Calculated properties

| Compound | Functional | Remark | Result |
|---|---|---|---|
| WO2/t-WSi2(112) (Si-terminated) | rev-vdW-DF2 | the surface itself rearranges | zero-point energy change on adsorption 0.04 eV; net Bader charge on the adsorbate -1.47 e; work function change on adsorption (one adsorbate per 1.24 nm²) -0.05 eV; highest harmonic wavenumber of the adsorbate 614 cm-1 |
| Al(CH3)2Cl adsorbed on Al/Sc-terminated Al3Sc(111) | rev-vdW-DF2 | some starts fell apart, so it may be short-lived | zero-point energy change on adsorption 0.02 eV; net Bader charge on the adsorbate -0.40 e; work function change on adsorption (one adsorbate per 1.16 nm²) 0.20 eV; highest harmonic wavenumber of the adsorbate 3009 cm-1 |
| Al(CH3)I2/Al3Ta(110) (Al-terminated) | rev-vdW-DF2 | - | zero-point energy change on adsorption 0.01 eV; net Bader charge on the adsorbate -0.81 e; work function change on adsorption (one adsorbate per 1.4 nm²) 0.35 eV; highest harmonic wavenumber of the adsorbate 3001 cm-1 |
| CH3Cl adsorbed on CoSi2(110) exposing both Co and Si atoms | rev-vdW-DF2 | - | zero-point energy change on adsorption 0.03 eV; net Bader charge on the adsorbate 0.03 e; work function change on adsorption (one adsorbate per 1.21 nm²) -0.60 eV; highest harmonic wavenumber of the adsorbate 3088 cm-1 |
| Ir(211) with adsorbed IrF3 | rev-vdW-DF2 | some starts fell apart, so it may be short-lived | zero-point energy change on adsorption 0.03 eV; net Bader charge on the adsorbate -0.73 e; work function change on adsorption (one adsorbate per 1.09 nm²) 0.63 eV; highest harmonic wavenumber of the adsorbate 587 cm-1 |
| CpH adsorbed on Al-terminated θ-CuAl2(001) | rev-vdW-DF2 | - | zero-point energy change on adsorption 0.03 eV; net Bader charge on the adsorbate -1.34 e; work function change on adsorption (one adsorbate per 1.46 nm²) -0.23 eV; highest harmonic wavenumber of the adsorbate 3093 cm-1 |
| SiO/NiSi2(111) (Si-terminated) | rev-vdW-DF2 | - | zero-point energy change on adsorption 0.05 eV; net Bader charge on the adsorbate -0.71 e; work function change on adsorption (one adsorbate per 1.15 nm²) 0.19 eV; highest harmonic wavenumber of the adsorbate 649 cm-1 |
| SiFI3 bound to the silicon-terminated (10-11) face of hexagonal-phase MoSi2 | rev-vdW-DF2 | - | zero-point energy change on adsorption 0.02 eV; net Bader charge on the adsorbate 0.02 e; work function change on adsorption (one adsorbate per 1.07 nm²) 0.02 eV; highest harmonic wavenumber of the adsorbate 857 cm-1 |